Simulation summary

* TaSeS [R3m]: r2SCAN+rVV10 plasma frequency ω$_p$ 2.24 eV, rms band velocity at the Fermi level 2.76 ×10⁵ m/s, figure of merit ρ$_{0λ}$ 29.5 ×10⁻¹⁶ Ω m², minimum unscreened plasma frequency 0.48 eV, max. plasma freq. 2.72 eV, ρ$_{0λ}$ along the best axis 20.0 ×10⁻¹⁶ Ω m²
* MgAg3 [I4/mmm]: DFT-r2SCAN plasma frequency ω$_p$ 8.82 eV, rms band velocity at the Fermi level 13.9 ×10⁵ m/s, figure of merit ρ$_{0λ}$ 8.90 ×10⁻¹⁶ Ω m², minimum unscreened plasma frequency 8.63 eV, max. plasma freq. 9.19 eV, ρ$_{0λ}$ along the best axis 8.17 ×10⁻¹⁶ Ω m²
* rhombohedral Sc$_3$CoNi$_8$ [#160]: DFT-r2SCAN plasma frequency ω$_p$ 2.80 eV, rms band velocity at the Fermi level 2.38 ×10⁵ m/s, figure of merit ρ$_{0λ}$ 17.2 ×10⁻¹⁶ Ω m², minimum unscreened plasma frequency 2.76 eV, max. plasma freq. 2.88 eV, ρ$_{0λ}$ along the best axis 16.3 ×10⁻¹⁶ Ω m²
* orthorhombic V$_2$Pd$_6$Zn [#69]: DFT-r2SCAN plasma frequency ω$_p$ 2.50 eV, rms band velocity at the Fermi level 2.25 ×10⁵ m/s, figure of merit ρ$_{0λ}$ 19.9 ×10⁻¹⁶ Ω m², minimum unscreened plasma frequency 2.43 eV, max. plasma freq. 2.61 eV, ρ$_{0λ}$ along the best axis 19.8 ×10⁻¹⁶ Ω m²
* tetragonal Ca$_5$Ga$_2$Si [#140]: DFT-r2SCAN plasma frequency ω$_p$ 1.91 eV, rms band velocity at the Fermi level 2.42 ×10⁵ m/s, figure of merit ρ$_{0λ}$ 36.5 ×10⁻¹⁶ Ω m², minimum unscreened plasma frequency 1.66 eV, max. plasma freq. 2.02 eV, ρ$_{0λ}$ along the best axis 33.6 ×10⁻¹⁶ Ω m²
* rhombohedral NiAuSn$_6$ [#148]: DFT-r2SCAN plasma frequency ω$_p$ 5.44 eV, rms band velocity at the Fermi level 8.05 ×10⁵ m/s, figure of merit ρ$_{0λ}$ 14.4 ×10⁻¹⁶ Ω m², minimum unscreened plasma frequency 5.33 eV, max. plasma freq. 5.64 eV, ρ$_{0λ}$ along the best axis 13.0 ×10⁻¹⁶ Ω m²
* tetragonal NiRhIrPd [#99]: DFT-r2SCAN plasma frequency ω$_p$ 5.38 eV, rms band velocity at the Fermi level 3.93 ×10⁵ m/s, figure of merit ρ$_{0λ}$ 7.19 ×10⁻¹⁶ Ω m², minimum unscreened plasma frequency 4.28 eV, max. plasma freq. 5.85 eV, ρ$_{0λ}$ along the best axis 5.84 ×10⁻¹⁶ Ω m²
* Zn3Al2 [Fddd]: DFT-r2SCAN plasma frequency ω$_p$ 8.81 eV, rms band velocity at the Fermi level 13.4 ×10⁵ m/s, figure of merit ρ$_{0λ}$ 9.29 ×10⁻¹⁶ Ω m², minimum unscreened plasma frequency 6.35 eV, max. plasma freq. 9.97 eV, ρ$_{0λ}$ along the best axis 7.45 ×10⁻¹⁶ Ω m²
* Ba6PTe2Br3 [C2/m]: r2SCAN+rVV10 plasma frequency ω$_p$ 2.92 eV, rms band velocity at the Fermi level 5.90 ×10⁵ m/s, figure of merit ρ$_{0λ}$ 35.0 ×10⁻¹⁶ Ω m², minimum unscreened plasma frequency 2.73 eV, max. plasma freq. 3.04 eV, ρ$_{0λ}$ along the best axis 32.9 ×10⁻¹⁶ Ω m²
* hexagonal Fe$_2$P: DFT-r2SCAN plasma frequency ω$_p$ 2.10 eV, rms band velocity at the Fermi level 2.09 ×10⁵ m/s, figure of merit ρ$_{0λ}$ 28.1 ×10⁻¹⁶ Ω m², minimum unscreened plasma frequency 1.87 eV, max. plasma freq. 2.21 eV, ρ$_{0λ}$ along the best axis 27.1 ×10⁻¹⁶ Ω m²
* tetragonal Ba$_2$Pt$_4$AgSn$_3$ [#115]: DFT-r2SCAN plasma frequency ω$_p$ 4.23 eV, rms band velocity at the Fermi level 5.86 ×10⁵ m/s, figure of merit ρ$_{0λ}$ 16.5 ×10⁻¹⁶ Ω m², minimum unscreened plasma frequency 3.00 eV, max. plasma freq. 4.73 eV, ρ$_{0λ}$ along the best axis 13.1 ×10⁻¹⁶ Ω m²
* trigonal BaTi$_8$S$_{16}$ [#164]: r2SCAN+rVV10 plasma frequency ω$_p$ 2.03 eV, rms band velocity at the Fermi level 2.76 ×10⁵ m/s, figure of merit ρ$_{0λ}$ 34.4 ×10⁻¹⁶ Ω m², minimum unscreened plasma frequency 0.17 eV, max. plasma freq. 2.49 eV, ρ$_{0λ}$ along the best axis 23.0 ×10⁻¹⁶ Ω m²
* hexagonal BaMg$_2$In$_3$ [#194]: DFT-r2SCAN plasma frequency ω$_p$ 4.42 eV, rms band velocity at the Fermi level 6.43 ×10⁵ m/s, figure of merit ρ$_{0λ}$ 17.2 ×10⁻¹⁶ Ω m², minimum unscreened plasma frequency 3.59 eV, max. plasma freq. 4.78 eV, ρ$_{0λ}$ along the best axis 15.1 ×10⁻¹⁶ Ω m²
* rhombohedral Ti$_2$Mo$_5$ [#166]: DFT-r2SCAN plasma frequency ω$_p$ 5.23 eV, rms band velocity at the Fermi level 4.68 ×10⁵ m/s, figure of merit ρ$_{0λ}$ 9.25 ×10⁻¹⁶ Ω m², minimum unscreened plasma frequency 5.06 eV, max. plasma freq. 5.57 eV, ρ$_{0λ}$ along the best axis 8.29 ×10⁻¹⁶ Ω m²
* FeIr2 [I4/mmm]: DFT-r2SCAN plasma frequency ω$_p$ 4.88 eV, rms band velocity at the Fermi level 3.82 ×10⁵ m/s, figure of merit ρ$_{0λ}$ 8.79 ×10⁻¹⁶ Ω m², minimum unscreened plasma frequency 4.08 eV, max. plasma freq. 5.23 eV, ρ$_{0λ}$ along the best axis 7.92 ×10⁻¹⁶ Ω m²
* orthorhombic Cu$_6$Zn$_5$In [#65]: DFT-r2SCAN plasma frequency ω$_p$ 8.52 eV, rms band velocity at the Fermi level 12.8 ×10⁵ m/s, figure of merit ρ$_{0λ}$ 8.89 ×10⁻¹⁶ Ω m², minimum unscreened plasma frequency 8.36 eV, max. plasma freq. 8.76 eV, ρ$_{0λ}$ along the best axis 8.44 ×10⁻¹⁶ Ω m²
* Pd3GaSn2 [Cmcm]: DFT-r2SCAN plasma frequency ω$_p$ 5.97 eV, rms band velocity at the Fermi level 8.57 ×10⁵ m/s, figure of merit ρ$_{0λ}$ 12.7 ×10⁻¹⁶ Ω m², minimum unscreened plasma frequency 5.44 eV, max. plasma freq. 6.24 eV, ρ$_{0λ}$ along the best axis 12.2 ×10⁻¹⁶ Ω m²
* tetragonal TaMoPt$_2$ [#139]: DFT-r2SCAN plasma frequency ω$_p$ 5.04 eV, rms band velocity at the Fermi level 4.65 ×10⁵ m/s, figure of merit ρ$_{0λ}$ 10.8 ×10⁻¹⁶ Ω m², minimum unscreened plasma frequency 5.00 eV, max. plasma freq. 5.11 eV, ρ$_{0λ}$ along the best axis 10.3 ×10⁻¹⁶ Ω m²
* cubic CuCoCr$_4$S$_8$ [#216]: DFT-r2SCAN plasma frequency ω$_p$ 1.55 eV, rms band velocity at the Fermi level 1.76 ×10⁵ m/s, figure of merit ρ$_{0λ}$ 40.5 ×10⁻¹⁶ Ω m², current spin polarization 17 %
* tetragonal Hf$_2$Ni$_9$Cu [#123]: DFT-r2SCAN plasma frequency ω$_p$ 2.97 eV, rms band velocity at the Fermi level 2.79 ×10⁵ m/s, figure of merit ρ$_{0λ}$ 17.5 ×10⁻¹⁶ Ω m², minimum unscreened plasma frequency 2.00 eV, max. plasma freq. 3.35 eV, ρ$_{0λ}$ along the best axis 13.6 ×10⁻¹⁶ Ω m²
* ZrRhPd [Cm]: DFT-r2SCAN plasma frequency ω$_p$ 3.93 eV, rms band velocity at the Fermi level 4.86 ×10⁵ m/s, figure of merit ρ$_{0λ}$ 16.5 ×10⁻¹⁶ Ω m², minimum unscreened plasma frequency 3.49 eV, max. plasma freq. 4.61 eV, ρ$_{0λ}$ along the best axis 12.3 ×10⁻¹⁶ Ω m²
* orthorhombic Mg$_2$FeB$_6$ [#55]: DFT-r2SCAN plasma frequency ω$_p$ 2.56 eV, rms band velocity at the Fermi level 3.35 ×10⁵ m/s, figure of merit ρ$_{0λ}$ 26.3 ×10⁻¹⁶ Ω m², minimum unscreened plasma frequency 1.18 eV, max. plasma freq. 4.00 eV, ρ$_{0λ}$ along the best axis 11.1 ×10⁻¹⁶ Ω m²
* PbIrBr6 [C2/m]: r2SCAN+rVV10 plasma frequency ω$_p$ 1.40 eV, rms band velocity at the Fermi level 2.23 ×10⁵ m/s, figure of merit ρ$_{0λ}$ 59.2 ×10⁻¹⁶ Ω m², minimum unscreened plasma frequency 0.59 eV, max. plasma freq. 2.14 eV, ρ$_{0λ}$ along the best axis 26.8 ×10⁻¹⁶ Ω m²
* AgCr3O9 [C2221]: r2SCAN+U plasma frequency ω$_p$ 0.57 eV, rms band velocity at the Fermi level 0.96 ×10⁵ m/s, figure of merit ρ$_{0λ}$ 165 ×10⁻¹⁶ Ω m², minimum unscreened plasma frequency 0.52 eV, max. plasma freq. 0.62 eV, ρ$_{0λ}$ along the best axis 136 ×10⁻¹⁶ Ω m²
* Sr3PtAu [Cmmm]: DFT-r2SCAN plasma frequency ω$_p$ 1.76 eV, rms band velocity at the Fermi level 3.37 ×10⁵ m/s, figure of merit ρ$_{0λ}$ 59.4 ×10⁻¹⁶ Ω m², minimum unscreened plasma frequency 1.76 eV, max. plasma freq. 1.78 eV, ρ$_{0λ}$ along the best axis 56.8 ×10⁻¹⁶ Ω m²
* tetragonal YSc$_4$Mg$_5$ [#123]: DFT-r2SCAN plasma frequency ω$_p$ 3.14 eV, rms band velocity at the Fermi level 3.23 ×10⁵ m/s, figure of merit ρ$_{0λ}$ 18.1 ×10⁻¹⁶ Ω m², minimum unscreened plasma frequency 2.90 eV, max. plasma freq. 3.26 eV, ρ$_{0λ}$ along the best axis 17.0 ×10⁻¹⁶ Ω m²
* monoclinic Y$_6$Se$_5$ [#12]: r2SCAN+rVV10 plasma frequency ω$_p$ 2.61 eV, rms band velocity at the Fermi level 3.59 ×10⁵ m/s, figure of merit ρ$_{0λ}$ 27.8 ×10⁻¹⁶ Ω m², minimum unscreened plasma frequency 2.52 eV, max. plasma freq. 2.77 eV, ρ$_{0λ}$ along the best axis 26.1 ×10⁻¹⁶ Ω m²
* tetragonal CoPt$_9$Zn$_2$ [#123]: DFT-r2SCAN plasma frequency ω$_p$ 4.70 eV, rms band velocity at the Fermi level 4.06 ×10⁵ m/s, figure of merit ρ$_{0λ}$ 9.76 ×10⁻¹⁶ Ω m², minimum unscreened plasma frequency 4.03 eV, max. plasma freq. 5.01 eV, ρ$_{0λ}$ along the best axis 8.63 ×10⁻¹⁶ Ω m²
* tetragonal LaRhBi$_2$ [#139]: r2SCAN+rVV10 plasma frequency ω$_p$ 3.48 eV, rms band velocity at the Fermi level 4.43 ×10⁵ m/s, figure of merit ρ$_{0λ}$ 20.5 ×10⁻¹⁶ Ω m², minimum unscreened plasma frequency 2.43 eV, max. plasma freq. 3.91 eV, ρ$_{0λ}$ along the best axis 16.8 ×10⁻¹⁶ Ω m²
* Sc6Se2S [P21/c]: DFT-r2SCAN plasma frequency ω$_p$ 1.68 eV, rms band velocity at the Fermi level 1.81 ×10⁵ m/s, figure of merit ρ$_{0λ}$ 34.7 ×10⁻¹⁶ Ω m², minimum unscreened plasma frequency 1.58 eV, max. plasma freq. 1.82 eV, ρ$_{0λ}$ along the best axis 30.1 ×10⁻¹⁶ Ω m²
* orthorhombic Cr$_2$NiRh$_6$ [#69]: DFT-r2SCAN plasma frequency ω$_p$ 5.27 eV, rms band velocity at the Fermi level 3.97 ×10⁵ m/s, figure of merit ρ$_{0λ}$ 7.87 ×10⁻¹⁶ Ω m², minimum unscreened plasma frequency 4.49 eV, max. plasma freq. 5.73 eV, ρ$_{0λ}$ along the best axis 6.91 ×10⁻¹⁶ Ω m²
* tetragonal Mg$_3$MnPd$_{12}$ [#123]: DFT-r2SCAN plasma frequency ω$_p$ 4.93 eV, rms band velocity at the Fermi level 3.93 ×10⁵ m/s, figure of merit ρ$_{0λ}$ 9.95 ×10⁻¹⁶ Ω m², minimum unscreened plasma frequency 4.62 eV, max. plasma freq. 5.08 eV, ρ$_{0λ}$ along the best axis 9.53 ×10⁻¹⁶ Ω m²